Simulation summary

compound, system, method, remark, result
"hydroxylated α-Al2O3(0001), with 15.3 bridging OH per nm²", "O atom (in C3NiO3; bonded to C; one of 3 alike) of the adsorbed product of the step Ni(CO)4 → Ni(CO)3* + CO, coverage 0.73 per nm²", r2SCAN ΔSCF on r2SCAN+rVV10 geometries, "its lab check passed, but had no case like this; the product may have lower forms; less sure, as electrons probably drifted into a level that the hole pulls down", "core-level O 1s binding energy (from the vacuum level of the adsorbate-free surface, calibrated to one measured line) 538.14 eV; core-level O 1s binding-energy shift (relative to the substrate's own line) 3.90 eV; final-state (screening) part of the O 1s shift (relative to the substrate's own line) 0.17 eV"
bare anatase TiO2(101), "O atom (bonded to C, and to Ti of the surface) of intact adsorbed acetone, coverage 0.86 per nm²", PBEsol ΔSCF on r2SCAN+rVV10 geometries, -, "core-level O 1s binding energy (from the vacuum level of the adsorbate-free surface, calibrated to one measured line) 538.26 eV; core-level O 1s binding-energy shift (relative to the substrate's own line) 2.59 eV"
OH-terminated m-ZrO2(-111) (4.5 bridging OH nm⁻²), "surface O atom (bonded to H and 2 Zr; donating an H bond to O; 0.3 Å below the adsorbate-free surface's top heavy atom) beside intact adsorbed SiMe3(OEt), coverage = 0.75/nm2", r2SCAN ΔSCF on r2SCAN+rVV10 geometries, "its lab check passed, but had no case like this; a bond of the surface opens", "core-level O 1s binding energy (from the vacuum level of the adsorbate-free surface, calibrated to one measured line) 535.53 eV; core-level O 1s binding-energy shift (relative to the substrate's own line) 0.87 eV; initial-state part of the O 1s shift (relative to the substrate's own line) 0.05 eV; final-state (screening) part of the O 1s shift (relative to the substrate's own line) 0.82 eV"
"hydroxylated monoclinic HfO2(-111), with 2.3 terminal OH and 2.3 bridging OH per nm²", "surface O atom (bonded to H and 3 Hf; donating an H bond to Cl; 1.1 Å below the adsorbate-free surface's top heavy atom) beside reacted SiMe2Cl2 (split into C2H6ClSi (on Hf and O) and Cl (on Hf)), coverage 0.76 per nm²", PBEsol ΔSCF on r2SCAN+rVV10 geometries, "its lab check passed, but had no case like this; other products may be lower", "core-level O 1s binding energy (from the vacuum level of the adsorbate-free surface, calibrated to one measured line) 536.87 eV; core-level O 1s binding-energy shift (relative to the substrate's own line) 1.53 eV"
"SiO2(101) (α-cristobalite, single SiOH: 4.9 nm⁻²)", "surface O atom (bonded to Si, and to Si of the adsorbate; 0.1 Å above the adsorbate-free surface's top heavy atom) beside the adsorbed product of the step O-SiHCl2* + NH3 → O-SiHCl(NH2)* + HCl (earlier: SiHCl3 binds at O-H and loses Cl as HCl), coverage = 0.61/nm2", PBEsol ΔSCF on r2SCAN+rVV10 geometries, "its lab check passed, but had no case like this; the product may have lower forms", "core-level O 1s binding energy (from the vacuum level of the adsorbate-free surface, calibrated to one measured line) 538.25 eV; core-level O 1s binding-energy shift (relative to the substrate's own line) 0.31 eV"
hydroxylated (111) surface of MgO with a bridging OH coverage of 13.1 nm⁻², "O atom (in C5H7O2, which has no bond to the surface; bonded to C; accepting 2 H bonds from O; one of 2 alike) of reacted acetylacetone (enol) (split into C5H7O2 (with no bond to the surface) and H (on O)), coverage = 1.09/nm2", HSE06 ΔSCF on r2SCAN+rVV10 geometries, other products may be lower, "core-level O 1s binding energy (from the vacuum level of the adsorbate-free surface, calibrated to one measured line) 534.36 eV; core-level O 1s binding-energy shift (relative to the substrate's own line) 2.27 eV"
"Si0.5Ge0.5(100) with all dimers as OH–Si–Ge–H, alternating in orientation along the row", "O atom (in C5H2F6O2; bonded to C, and to Si of the surface; accepting an H bond from O) of reacted hexafluoroacetylacetone (enol) (inserted into a surface Ge-Si bond), coverage = 0.82/nm2", r2SCAN ΔSCF on r2SCAN+rVV10 geometries, "its lab check passed, but had no case like this; one random arrangement of the alloy; other products may be lower", "core-level O 1s binding energy (from the vacuum level of the adsorbate-free surface, calibrated to one measured line) 536.68 eV"
Cu2O(111) (clean surface), "O atom (bonded to C; one of 5 alike) of intact adsorbed Mo(CO)6, coverage = 0.81/nm2", PBEsol ΔSCF on r2SCAN+rVV10 geometries, "its lab check passed, but had no case like this; another termination may be more stable; the surface is metastable, as it has a lower form; partly dissociated, with a bond stretched by over 18%; includes a rearrangement of the slab; a bond of the surface opens; less sure, as electrons probably drifted into a level that the hole pulls down", "core-level O 1s binding energy (from the vacuum level of the adsorbate-free surface, calibrated to one measured line) 538.33 eV; core-level O 1s binding-energy shift (relative to the substrate's own line) 2.32 eV"
β-phase Ga2O3 (010) facet with a hydroxyl layer of 5.8 terminally bound and 5.8 bridge-bonded OH per nm², "surface O atom (bonded to H and Ga, and to Si of the adsorbate; donating an H bond to O; 0.2 Å above the adsorbate-free surface's top heavy atom) beside the adsorbed product of the step O-H* + Si2Cl6 → O-Si(SiCl3)Cl2* + HCl (SiCl3 = trichlorosilyl), coverage = 0.73/nm2", r2SCAN ΔSCF on r2SCAN+rVV10 geometries, "its lab check passed, but had no case like this; the product may have lower forms", "core-level O 1s binding energy (from the vacuum level of the adsorbate-free surface, calibrated to one measured line) 537.21 eV; core-level O 1s binding-energy shift (relative to the substrate's own line) 1.47 eV; initial-state part of the O 1s shift (relative to the substrate's own line) 0.75 eV; final-state (screening) part of the O 1s shift (relative to the substrate's own line) 0.72 eV"
bare Ru(0001) surface, "O atom (bonded to C and Ru, and to Ru of the surface; O-C 1.29 Å, O-Ru 2.12 Å, O-surface Ru 2.30 Å; one of 2 alike) of intact adsorbed Ru(acac)3, coverage = 0.63/nm2", RPBE ΔSCF on r2SCAN+rVV10 geometries, "its lab check passed, but had no case like this; partly dissociated, with a bond stretched by over 18%", "core-level O 1s binding energy (from the Fermi level, calibrated to one measured line) 531.91 eV"
bare hexagonal La2O3(0001), "O atom (bonded to C, and to La of the surface; one of 3 alike) of intact adsorbed Mo(CO)6, coverage 0.83 per nm²", r2SCAN ΔSCF on r2SCAN+rVV10 geometries, "its lab check passed, but had no case like this; a bond of the surface opens; a little less sure, as it converged slowly", "core-level O 1s binding energy (from the vacuum level of the adsorbate-free surface, calibrated to one measured line) 537.60 eV"
amorphous Si3N4 with 4.3 F and 4.3 NH per nm², "O atom (in C2H3O2; bonded to C, and to Si of the surface) of reacted acetic acid (split into C2H3O2 (on Si) and H (on N)), coverage 0.86 per nm²", r2SCAN ΔSCF on r2SCAN+rVV10 geometries, "its lab check passed, but had no case like this; one small patch, and a learned potential made the glass; the surface is metastable, as it has a lower form; other products may be lower", "core-level O 1s binding energy (from the vacuum level of the adsorbate-free surface, calibrated to one measured line) 537.59 eV"
amorphous Ta2O5 bearing 4.7 OH groups per square nanometer, "surface O atom (bonded to Ta, and to Ta of the adsorbate; 2.1 Å below the adsorbate-free surface's top heavy atom) beside the adsorbed product of the step O-H* + O-Ta(NtBu)(NEt2)2* → (O)2Ta(NtBu)(NEt2)* + HNEt2 (earlier: Ta(NtBu)(NEt2)3 binds at O-H and loses NEt2 as HNEt2), coverage = 0.79/nm2", r2SCAN ΔSCF on r2SCAN+rVV10 geometries, "its lab check passed, but had no case like this; one small patch, and a learned potential made the glass; the surface is metastable, as it has a lower form; the product may have lower forms", "core-level O 1s binding energy (from the vacuum level of the adsorbate-free surface, calibrated to one measured line) 534.44 eV; core-level O 1s binding-energy shift (relative to the substrate's own line) -0.79 eV; initial-state part of the O 1s shift (relative to the substrate's own line) -0.66 eV; final-state (screening) part of the O 1s shift (relative to the substrate's own line) -0.13 eV"
bare Cu(111), "O atom (bonded to C; O-C 1.17 Å; one of 6 alike) of intact adsorbed Co2(CO)8, coverage 1.14 per nm²", RPBE ΔSCF on r2SCAN+rVV10 geometries, "its lab check passed, but had no case like this; at best metastable, as a reacted form is lower", "core-level O 1s binding energy (from the Fermi level, calibrated to one measured line) 531.53 eV"
fluorinated rutile-type SnO2(110) with 4.7 F/nm² in on-top sites and 4.7 F/nm² in bridge sites, "O atom (in Cl2MoO2; bonded to Mo, and to Sn of the surface) of reacted MoO2Cl2 (turned into Cl2FMoO2 (with F from the slab, on F and Sn)), coverage = 0.78/nm2", HSE06 ΔSCF on r2SCAN+rVV10 geometries, "its lab check passed, but had no case like this; other products may be lower", "core-level O 1s binding energy (from the vacuum level of the adsorbate-free surface, calibrated to one measured line) 537.18 eV; core-level O 1s binding-energy shift (relative to the substrate's own line) -1.56 eV"
"hydroxylated wurtzite ZnO(0001), with 5.6 bridging OH per nm²", "surface O atom (bonded to H and 2 Zn; 0.1 Å above the adsorbate-free surface's top heavy atom; one of 2 alike) beside the adsorbed product of the step O-H* + Sn(tBu)(NMe2)3 → O-Sn(tBu)(NMe2)2* + HNMe2, coverage 0.92 per nm²", HSE06 ΔSCF on r2SCAN+rVV10 geometries, "its lab check passed, but had no case like this; the slab has an unscreened polarization field; the slab's own field lowers the top's lines by roughly 0.2 eV against the substrate's; the product may have lower forms", "core-level O 1s binding energy (from the vacuum level of the adsorbate-free surface, calibrated to one measured line) 533.90 eV; core-level O 1s binding-energy shift (relative to the substrate's own line) 0.79 eV"